Simulation summary

r²SCAN predicts that the Ge(111)/OsB2 interface has an interface energy of 1.83 J/m². r²SCAN predicts that the ZnO(10-10)/Ta2Co interface has an interface energy of -1.45 J/m².